Calculations on HfZrI4Cl2 (space group C2) (1 + 1 superlattice) with r2SCAN+D3(BJ) yield a mean distance from Zr to its 8 nearest neighbours of 2.880 Å and a mean distance from Hf to its 8 nearest neighbours of 2.853 Å.